{"formula": "initially bare Si(100), with buckled dimers (p(2×2)), then modified (added HF: 6.8 per nm²)", "case": "recoil ejection of SiF3 from the surface, kick along the outward normal to the group SiF3 as a whole, which has 1 Si-Si bond to the surface and whose Si lies 1.17 Å below the highest atom, 1.18 nm² cell at 0 K", "xc": "RPBE on r2SCAN geometries", "remark": "the same calculation in r2SCAN missed its lab check on differences between elements' cohesive energies", "neutral SiF3 removal energy at frozen geometry [eV]": 2.79}
{"formula": "gas-phase electron-impact dissociative ionization CH2F2 + e⁻ → F⁺ + CH2F + 2e⁻", "xc": "PBE0-D3(BJ)//ωB97X-D3(BJ)", "0 K thermochemical limit for the reaction [eV]": 22.40}
{"formula": "HfO2 in the monoclinic P21/c phase, V substituting on 12.5% of cation sites and N on 6.25% of anion sites", "case": "unstressed, disorder represented by a single Hf28V4O60N4 quasirandom cell", "xc": "DFT-LDA", "remark": "not checked against measurements", "energy relative to the polar o-phase (Pca2_1) [meV per formula unit]": -44.1}
{"formula": "gas-phase dissociative electron attachment e⁻ + dmbd → CH3C(CH2)CCH2 + CH3⁻", "case": "parent molecule: 2,3-dimethyl-1,3-butadiene", "xc": "CCSD(T)//ωB97X-D3(BJ)", "remark": "not checked against measurements", "0 K thermochemical limit for the reaction [eV]": 3.87}
{"formula": "amorphous InGaO_x (In/Ga = 1/1)", "case": "Ga atom (neighbours O at 1.81, 1.87, 1.99 and 2.08 Å; H at 1.59 Å; nearest metal Ga at 3.04 Å; 1.58 Å from the defect) at an O vacancy holding one H (charge -1; as H on metal; the missing O was bonded to 3 In and 1 Ga; nearest metals Ga at 1.7 Å, In at 1.8 Å, In at 2.5 Å, Ga at 3.6 Å and Ga at 3.7 Å)", "xc": "LAK ΔSCF on r2SCAN geometries", "remark": "not checked against measurements; a learned potential made the glass; metals trap two of the electrons, and in HSE06 such forms are almost never as stable as charge +1; without the cell's charged background, about 0.2 eV higher per unit of positive charge", "EB(Ga 2p) − ⟨EB(Ga 2p, defect-free film)⟩ [eV]": -0.16}
{"formula": "polar orthorhombic (Pca2_1) Hf0.5Zr0.5O2, Gd on 6.25% of cation sites, Sc on 6.25% of cation sites, compensating O vacancies on 3.12% of O sites", "case": "σ = 0, Hf14Zr14Gd2Sc2O62 SQS (one configuration), monodomain, direction 1 = longest axis, direction 3 = +P defined from the fluorite structure", "xc": "DFT-LDA", "remark": "not checked against measurements; the polar phase is strongly distorted; functionals disagree widely", "d33 [pm/V]": 1.5, "d33,f (clamped film, along c) [pm/V]": 2.29}
{"formula": "SiC", "sg": "F-43m", "case": "in tension along [110], other stresses relaxed", "xc": "r2SCAN meta-GGA", "volume change at 15% tensile strain [%]": 9.6, "volume change at 17.5% tensile strain [%]": 10.9, "volume change at 20% tensile strain [%]": 12.2, "volume change at 22.5% tensile strain [%]": 13.2, "volume change at 25% tensile strain [%]": 14.0, "volume change at 27.5% tensile strain [%]": 14.7}
{"formula": "surface reaction MoO(NH)Cl(ads) → MoONCl(ads) + H(ads) on the Mo/N-terminated (001) plane of β-Mo2N", "xc": "RPBE//rev-vdW-DF2", "remark": "this method puts whole depositions too far uphill", "ΔE_rxn (species adsorbed separately) [eV]": -0.25}
{"formula": "O adlayer on the Cu(111) surface", "case": "simulation cell of 0.9 nm² in the surface plane", "xc": "RPBE//rev-vdW-DF2", "average formation energy per adsorbate with respect to O2 gas, 1.1 adsorbates/nm² [eV]": -1.27, "average formation energy per adsorbate with respect to O2 gas, 4.4 adsorbates/nm² [eV]": -1.30}
{"formula": "gas-phase dissociative electron attachment e⁻ + HfCpH → HfH⁻ + Cp", "xc": "CCSD(T)//ωB97X-D3(BJ)", "remark": "not checked against measurements; a ground state's spin is unsure; a structure keeps a stray imaginary mode", "0 K thermochemical limit for the reaction [eV]": 4.20}
{"formula": "GaP", "case": "nearest-neighbor V_Ga–V_P pair, charge state +2, S = 1, approximately Cs symmetry", "xc": "PBEsol on HSE06 geometries", "spin population summed over all Ga atoms [electrons]": 0.27, "spin population summed over all P atoms [electrons]": 1.74}
{"formula": "ZnInGaO4", "sg": "R3m", "case": "point defect B_In, ordered model, charge state 0, off-center B after relaxation, akin to a vacancy–interstitial complex, defect density 1e20 cm^-3, orientational average", "xc": "PBEsol (partly with r2SCAN force constants) + T-matrix and Boltzmann transport", "remark": "the same calculation in r2SCAN missed its lab check; the real, disordered material conducts heat much less well; probably a little high, from the phonon mesh", "loss of lattice thermal conductivity (LTC) at 300 K [%]": 31, "thermal resistivity increment ΔW (300 K) [m K/kW]": 19}
{"formula": "isolated Cr⁰–Co⁰ atom pair", "case": "lowest state found, classical two-body scattering using the repulsive portion of V(R), COM collision energy", "xc": "scalar-relativistic PBE0", "remark": "not checked against measurements", "diffusion cross section at 100 eV [Å²]": 2.90, "diffusion cross section at 300 eV [Å²]": 1.83, "diffusion cross section at 1000 eV [Å²]": 1.01, "diffusion cross section at 3000 eV [Å²]": 0.530}
{"formula": "Co(0001) surface alloy with 25 at.% Bi in the outermost layer", "xc": "RPBE", "remark": "the added element's arrangement is assumed", "work function φ [eV]": 3.8}
{"formula": "amorphous Al2O3 with 7.2 OH per nm²", "case": "reaction O-H* + Mo(NtBu)2(NMe2)2 → O-Mo(NtBu)2(NMe2)* + HNMe2 (Mo(NtBu)2(NMe2)2 = bis(tert-butylimido)bis(dimethylamido)molybdenum) at a full inhibitor layer of acetylacetone (enol) (bound by Hacac + OH* → C5H7O2* + H2O; 3.6 per nm²), less one molecule per cell,, 1.11 nm² cell, gas at 10 Pa", "xc": "transition-state theory on optB88-vdW//r2SCAN+rVV10", "remark": "not checked against measurements; a lower path may exist; crowded by its periodic images; one patch of a glass that a learned potential made; the slab has a lower form; with estimated vibrations", "Arrhenius activation energy of the surface reaction starting from the adsorbed state at 250 °C [eV]": 1.97, "log10 of the rate constant from the adsorbed state in s⁻¹ at 250 °C": -10.5}
{"formula": "fragmentation of gaseous ZnH(CF3) into ZnH and CF3⁻ upon electron capture", "xc": "ωB97M-V//ωB97X-D3(BJ)", "remark": "not checked against measurements", "0 K thermochemical limit for the reaction [eV]": 1.38}
{"formula": "InP", "case": "point defect Sb_In, defect charge +2, concentration 1e20 cm⁻³, carrier-phonon scattering not included", "xc": "r2SCAN + T-matrix and Boltzmann transport", "remark": "this method missed its lab check on dopants that give free carriers; the defect's scattering is probably a little low", "kL (T = 300 K, boundary scattering length 20 nm) [W/mK]": 4.15, "kL (T = 300 K, boundary scattering length 100 nm) [W/mK]": 10.2, "kL (T = 300 K, boundary scattering length 1000 nm) [W/mK]": 23.7}
{"formula": "amorphous mixed oxide of indium, gallium and zinc in the atomic proportions 5:1:3", "case": "metal atom (of those within 4 Å) whose 1s level changes most at an O vacancy (charge +2)", "xc": "LAK ΔSCF on r2SCAN geometries", "remark": "not checked against measurements; a learned potential made the glass; without the cell's charged background, about 0.2 eV higher per unit of positive charge; some sites aren't minima in HSE06; some sites include a lasting rearrangement of the glass", "In 3d ⟨ΔEb⟩ over 10 In sites (zero at the mean In binding energy of the film without defects) [eV]": 0.37, "lower end of the range of In 3d binding-energy shifts ΔEb at 10 In sites (zero at the In mean of the film without defects) [eV]": 0.08, "In 3d core-level shift (CLS) from the mean In 3d BE of the defect-free film, maximum across the 10 sites that are In [eV]": 1.07}
{"formula": "Ir", "sg": "Fm-3m", "case": "pure shear stress on the (110) plane in the [1-10] direction", "xc": "r2SCAN meta-GGA", "remark": "not checked against measurements; approximate; only a few wavevectors were tested", "soft-phonon-limited theoretical strength (true stress) [GPa]": 23.6, "engineering shear strain at the onset of instability [%]": 13.4}
{"formula": "gaseous Co(allyl)(CO)2⁺", "case": "doublet, cation of: (allyl)dicarbonylcobalt", "xc": "ωB97X-D3(BJ)", "ZPE correction [eV]": 2.406}
{"formula": "hexagonal 4H polymorph of CdZrO3", "case": "relaxed to zero stress", "xc": "DFT-LDA", "remark": "not checked against measurements; the 4H hexagonal cell's phonons weren't tested", "E − E_perovskite [meV per formula unit]": 328.0}
{"formula": "Si0.5Ge0.5(100)-(2×1) with the dangling bond of every dimer atom saturated by one H", "case": "surface Ge atom (bonded to H and 2 Ge, and to C of the adsorbate; 0.1 Å above the adsorbate-free surface's top heavy atom) beside reacted hexafluorobutadiene (inserted into a surface Ge-Si bond), 0.82 nm⁻² coverage", "xc": "r2SCAN on r2SCAN+rVV10 geometries", "remark": "one random arrangement of the alloy; other products may be lower", "Ge Bader charge (ground state) [e]": 0.64, "net Bader charge of the core-ionized germanium atom, core-hole charge included [e]": 0.43}
{"formula": "Ge (Fd-3m) with Te on 1.56% of the Ge sites (6.8×10²⁰ cm⁻³)", "case": "periodic array of neutral dopants, at the undoped r2SCAN lattice, no spin-orbit coupling, conduction band edge taken at L", "xc": "TASK on r2SCAN geometries", "remark": "not checked against measurements", "position of the Γ conduction-band minimum relative to Ec before doping [eV]": -0.077, "change from undoped to doped in the band-edge-referenced energy of the conduction valley at k = 0 [eV]": 0.046, "conduction valley offset ΔEΔ from the band edge at k/kX = 0.81 in the undoped crystal [eV]": 0.439, "change in E_valley − Ec on doping for the conduction valley at k = 0.81 ΓX [eV]": -0.139}
{"formula": "gaseous GeH3I", "xc": "PBE0-D3(BJ)", "dipole moment μ [D]": 1.73, "E_HOMO [eV]": -7.57, "calculated HOMO–LUMO gap [eV]": 6.30, "ZPE [kJ/mol]": 62.4, "S°(298 K) [J/(mol K)]": 284, "harmonic frequency of the mode with the highest IR intensity [cm⁻¹]": 814}